Within PBEsol on r2SCAN geometries, interstitial Ru in amorphous TiB₂ (starting positions at the largest voids, after relaxation, mean over sites) (remark: not checked against measurements; a learned potential made the glass; the glass settled further at some sites) is found to have an E_sol vs. bulk Ru of -1.16 eV.
interstitial B in amorphous Ti₃₇Al₂₇C₃₆ (starting positions at the largest voids, after relaxation, mean over sites) was studied in r2SCAN (remark: not checked against measurements; a learned potential made the glass; the glass settled further at some sites), where its E_sol vs. bulk B equals 0.02 eV.
The O interstitial in Mo (Im3̄m) (most favorable site, O 6-fold coordinated to Mo, μ_O referenced to H₂O consumed and H₂ formed) was studied in RPBE on rescaled r2SCAN geometries (remark: the same calculation in r2SCAN missed its lab check on heats of solution), where its solution energy E_sol excluding zero-point energy equals 2.67 eV and its solution energy with zero-point vibrational energy (ZPVE) evaluated at the r2SCAN level equals 2.43 eV.
interstitial Mg in amorphous Si₂N₂O (in charge state +1, E_F = (E_VBM + E_CBM)/2, averaged over the most favourable site per cell) was studied in PBEsol on r2SCAN geometries (remark: not checked against measurements; a learned potential made the glass; the guest binds to a flaw of the glass in some cells; charge or spin leaves the guest in some cells), where its E_sol vs. bulk Mg equals -0.23 eV and its solution energy with a gas-phase Mg atom as reference equals -1.94 eV.
Within optB86b-vdW on r2SCAN geometries, interstitial Pd in NiSi (Pnma) (remark: not checked against measurements; it pushes an atom of Ni off its site) is found to have an impurity formation energy of Pd with μ_Pd = E_bulk(Pd) of 0.73 eV.
Within r2SCAN+rVV10 on r2SCAN geometries, gold interstitial in amorphous hydrogenated silicon, 10 at.% hydrogen (in charge state -1, E_F = (E_VBM + E_CBM)/2, averaged over the most favourable site per cell) (remark: not checked against measurements; a learned potential made the glass) is found to have an E_sol vs. bulk Au of -0.51 eV and a solution energy with a gas-phase Au atom as reference of -4.33 eV.
Within rev-vdW-DF2 on r2SCAN+rVV10 geometries, one HF molecule in amorphous SiO₂ with one OH group per six Si atoms (Si₃₆O₇₅H₆ model) (at the minimum-energy site of one simulation cell, centre 1.65 Å from the closest atom of the guest-free glass, closest contact H···O = 1.55 Å) (remark: not checked against measurements; the glass is a bond-switching model) is found to have a ΔE_sol (free gas → dissolved state, negative if exothermic) of -0.64 eV.
One H2O molecule in a-SiOₓ (x = 1.75, Si₄₀O₇₀ model) (at the minimum-energy site of one simulation cell, centre 2.5 Å from the closest atom of the guest-free glass, closest contact H···O = 1.88 Å) was studied in PBE0-D3(BJ) on r2SCAN+rVV10 geometries (remark: not checked against measurements; the glass is a bond-switching model), where its ΔE_sol (free gas → dissolved state, negative if exothermic) equals -0.49 eV.
an interstitial Mg in organosilicate glass (SiCOH), CH3/Si = 1/3 (defect charge 0, energetically preferred site of each cell, arithmetic mean over cells) was studied in HSE06 on r2SCAN geometries (remark: not checked against measurements; the glass is a bond-switching model), where its solution energy with a gas-phase Mg atom as reference equals -0.62 eV.
Interstitial Al in TiB2 (P6/mmm) was studied in r2SCAN (remark: not checked against measurements; may not be converged with the cell's size; it pushes an atom of B off its site), where its impurity formation energy of Al with μ_Al = E_bulk(Al) equals 9.58 eV.
Within r2SCAN, the Sn interstitial in tantalum nitride (Ta₂N) (P3̄1m) (remark: not checked against measurements) is found to have an impurity formation energy of Sn with μ_Sn = E_bulk(Sn) of 9.05 eV.
Interstitial Pt in MoSi2 (I4/mmm) was studied in optB86b-vdW on r2SCAN geometries (remark: not checked against measurements; may not be converged with the cell's size), where its impurity formation energy of Pt with μ_Pt = E_bulk(Pt) equals 3.64 eV.
Within rev-vdW-DF2 on r2SCAN+rVV10 geometries, one Xe atom in carbon-bridged OSG (SiCOH) with bridging CH₂:O = 1:3 (model Si₃₂C₁₆O₄₈H₃₂) (at the minimum-energy site of one simulation cell, centre 2.97 Å from the closest atom of the guest-free glass, closest contact Xe···H = 3.07 Å) (remark: not checked against measurements; the glass is a bond-switching model) is found to have a ΔE_sol (free gas → dissolved state, negative if exothermic) of -0.35 eV.
Within rev-vdW-DF2 on r2SCAN+rVV10 geometries, one NO molecule in amorphous Si4O5N2 (at one cell's lowest site, centred 2.6 Å from the nearest atom of the undisturbed glass, closest contact N to O 2.75 Å) (remark: not checked against measurements; a learned potential made the glass; the search can miss sites where the gas takes an electron or reacts) is found to have a ΔE_sol (free gas → dissolved state, negative if exothermic) of -0.24 eV.
Interstitial Cu in CoSi2 (Fm-3m) was studied in RPBE on r2SCAN geometries (remark: not checked against measurements; a lower, disordered structure isn't counted; it pushes an atom of Co off its site), where its impurity formation energy of Cu with μ_Cu = E_bulk(Cu) equals 0.73 eV.
an extra Ag atom in amorphous Ta40W35Si25 (relaxed from the largest voids, mean over sites) was studied in PBEsol on r2SCAN geometries (remark: not checked against measurements; a learned potential made the glass; the glass settled further at some sites), where its E_sol vs. bulk Ag equals 1.68 eV.
One Kr atom in vitreous SiO₂ (at the minimum-energy site of one simulation cell, centre 3.05 Å from the closest atom of the guest-free glass, closest contact Kr···O = 3.13 Å) was studied in r2SCAN on r2SCAN+rVV10 geometries (remark: not checked against measurements; a learned potential made the glass), where its ΔE_sol (free gas → dissolved state, negative if exothermic) equals 0.08 eV.
Within PBE0-D3(BJ) on r2SCAN+rVV10 geometries, one CO molecule in organosilicate glass (SiCOH) with CH3/Si = 1 (Si₂₂C₂₂O₃₃H₆₆ model) (at the minimum-energy site of one simulation cell, centre 1 Å from the closest atom of the guest-free glass, closest contact O···H = 2.65 Å) (remark: not checked against measurements; the glass is a bond-switching model) is found to have a ΔE_sol (free gas → dissolved state, negative if exothermic) of -0.26 eV.
The Sn interstitial in titanium aluminum nitride (TiAlN₂) (I4₁/amd) (alloy with ordered site occupancies) was studied in optB86b-vdW on r2SCAN geometries (remark: not checked against measurements; a lower, disordered structure isn't counted; it pushes an atom of Al off its site), where its impurity formation energy of Sn with μ_Sn = E_bulk(Sn) equals 14.00 eV.
Within PBEsol on r2SCAN geometries, interstitial Cu in Ta5N6 (P63/mcm) (remark: not checked against measurements) is found to have an impurity formation energy of Cu with μ_Cu = E_bulk(Cu) of 2.65 eV.
Within PBEsol on rescaled r2SCAN geometries, S bound to the Sc vacancy in intermetallic Al₃Sc (Pm3̄m) (S neighbouring 4 Al and 1 Sc, vacancy creation included, S from H₂S precursor giving off H₂, Sc removed to its elemental phase) (remark: not checked against measurements) is found to have a solution energy E_sol excluding zero-point energy of 2.72 eV and a solution energy with zero-point vibrational energy (ZPVE) evaluated at the r2SCAN level of 2.63 eV.
N bound to the Ni vacancy in intermetallic NiAl (Pm3̄m) (N uptake from NH₃ with H₂ evolution, at a site bordered by 1 Ni and 4 Al, counting the cost of creating the vacancy by moving one Ni to its elemental phase) was studied in RPBE on rescaled r2SCAN geometries (remark: not checked against measurements), where its solution energy E_sol excluding zero-point energy equals 2.77 eV and its solution energy with zero-point vibrational energy (ZPVE) evaluated at the r2SCAN level equals 2.37 eV.
One H2 molecule in amorphous Si3N4 (at one cell's lowest site, centred 2.55 Å from the nearest atom of the undisturbed glass, closest contact H to N 2.20 Å) was studied in r2SCAN on r2SCAN+rVV10 geometries (remark: not checked against measurements; a learned potential made the glass; for the intact gas, which may also react with the glass), where its ΔE_sol (free gas → dissolved state, negative if exothermic) equals 0.18 eV.
an interstitial Mo atom in organosilicate glass (SiCOH) with a single methyl group per Si (in charge state +1, E_F = (E_VBM + E_CBM)/2, averaged over the most favourable site per cell) was studied in HSE06 on r2SCAN geometries (remark: not checked against measurements; the glass is a bond-switching model), where its solution energy with a gas-phase Mo atom as reference equals -0.90 eV.